Simulation summary

β-PdCu was studied in DFT (PBE), where its magnetic moment per atom equals 0.00 μB per atom.
tungsten oxytrichloride (P-42_1m, no. 113) (gap: HSE06) was studied in the Bethe-Salpeter equation (on r2SCAN's bands), where its BSE binding energy of the lowest singlet exciton equals 0.755 eV and its E(S_1) − E(T_1) equals 200.8 meV.
KScIr4P4 (P4/mmm, no. 123) was studied in r2SCAN meta-GGA, where its theoretical bandgap equals 0.00 eV.
ThNi2P2 (P4/nmm, no. 129) was studied in r2SCAN meta-GGA, where its heat of formation equals -1.07 eV/atom.